Simulation summary

We ran r2SCAN meta-GGA on cobaltic sulfide [P-31c] and found that its cell volume per atom is 14.8 Å3/atom. We ran r2SCAN meta-GGA on PbPd<sub>5</sub>Si [P4/mmm] and found that its cell volume per atom is 16.2 Å3/atom. We ran r2SCAN meta-GGA on NiMoTi<sub>2</sub> [P4/mmm] and found that its cell volume per atom is 14.5 Å3/atom. When C<sub>19</sub>H<sub>14</sub>FN<sub>3</sub>O<sub>3</sub> [P-1] is calculated with r2SCAN+rVV10, the cell volume per atom is 9.7 Å3/atom.